Calculated properties

Crystal  Theory  Energy of formation [eV per atom]
a-As0.1Te0.28Se0.62  r²SCAN+rVV10  0.061
a-In0.07Te0.24Se0.69  r²SCAN+rVV10  -0.017
a-Ge0.07Te0.31Se0.62  r²SCAN+rVV10  0.028
amorphous Ga10Te90  r²SCAN+rVV10  0.015